Simulation summary

formula & space group & system & theory & enthalpy of formation [eV per atom] & expt. \\
\hline
orthorhombic MoBr3 & Fddd & - & r2SCAN+U+rVV10 & -0.90 & MoBr3 (phase not stated): formation enthalpy -284 kJ/mol (298 K) \\
trigonal YPd3Bi3 & P3m1 & - & r2SCAN+rVV10 & -0.56 & - \\
trigonal SrMn(CO3)2 & P-31c & - & r2SCAN+U & -2.18 & - \\
trigonal K3Na(SeS)(CO3) & P3 & - & HSEsol & -1.50 & - \\
orthorhombic ZrF4 & Cmcm & - & r2SCAN+rVV10 & -3.97 & ZrF4 (α): formation enthalpy -456.8 kcal/mol, or -3.9618 eV/atom (298 K) \\
monoclinic InCr2BS6 & C2/m & - & r2SCAN+rVV10 & -0.78 & - \\
Sc2MoO6 & I-42m & no spin & DFT-r2SCAN & -3.03 & - \\
monoclinic LaCu3Sb2 & P21/m & - & r2SCAN+rVV10 & -0.50 & - \\